Computed values

## CHCOH(ads) on Ru(10$\bar{1}$1)
rev-vdW-DF2 results
d$_{min}$(C–Ru), adsorbate C to surface Ru: 2.09 Å
adsorbate C–H bond length: 1.10 Å
intra-adsorbate C–C bond length: 1.42 Å
adsorbate C–O bond length: 1.36 Å
adsorbate O–H bond length: 0.98 Å